Simulation summary

[HSE06] SiGe3O8 (P-4), -1.2% biaxial strain in the (001) plane: calculated minimum direct energy gap = 6.202 eV, elastic strain energy = 0.579 meV atom⁻¹, mean in-plane stress σ∥ (positive = tensile) = -0.481 GPa
[HSE06] Ba3La4O9 (R32): calculated minimum direct energy gap = 4.415 eV
[DD-PBE0] orthorhombic KCN (Pmmn): calculated minimum direct energy gap = 10.25 eV
[vdW-DF-cx] Be2ZnCdS4 (Pm), lattice parameters set to Be2ZnCdSe4 values: calculated minimum direct energy gap = 1.913 eV